Computed values

Task: estimate the PET-OMat-S (machine-learned potential) result for a neutral palladium-on-nickel antisite (site 2 of 4) in tetragonal CoNi9Pd2 (P4/mmm, No. 123) (48 atoms per supercell, pure elements as reference).
Answer: formation energy 0.1 eV